Calculated properties

[r²SCAN] La2P2Rh3RuSi2 [C2, No. 5]: mean separation ⟨d⟩ between ruthenium and its 4 closest neighbors = 2.378 Å, mean separation ⟨d⟩ between rhodium and its 4 closest neighbors = 2.417 Å